We ran rev-vdW-DF2 on HCHO on Al-terminated gamma-TiAl(110) (remark: this method missed its lab check) and found that its E_ads (negative if bound) is -2.15 eV and its energy of formation from CH4(g), H2O(g) and H2(g) is 0.19 eV.

When gaseous SeS (name: selenium monosulfide) is calculated with CCSD(T)//ωB97X-D3(BJ) (remark: not checked against measurements), the vertical ionization potential is 9.02 eV, the adiabatic ionisation energy is 9.04 eV, the electron affinity (vertical) is 1.62 eV and the anion VDE is 1.88 eV.